(335)-oriented cubic nickel surface (Fm-3m), unreconstructed, vicinal to (111); LDA on rescaled PBEsol geometries (remark: not checked against measurements); work function: 5.26 eV; vs measured: Ni (Fm-3m): work function = 5.22 eV